[SevenNet-l3i5 (machine-learned potential)] K2TaSbO6 (P4/mmm, tetragonal): volume per atom = 13 Å3/atom